Simulation summary

According to r²SCAN, a Ga atom (neighbours O at 1.82, 1.82 and 1.91 Å; H at 1.58 Å; nearest metal Zn at 2.96 Å; 1.58 Å from the defect) at an O vacancy holding one H (charge +1; as H on metal; the missing O was bonded to 1 In, 2 Ga and 1 Zn; nearest metals Ga at 1.9 Å, Ga at 2.2 Å, In at 2.3 Å, Zn at 2.5 Å and Ga at 3.0 Å) in a-InGaZnO4 (low density, 4.75 g/cc) (remark: such values missed their lab check; a learned potential made the glass) has a ⁷¹Ga quadrupolar coupling constant C_Q of 17.2 MHz and an EFG asymmetry parameter η of 0.58.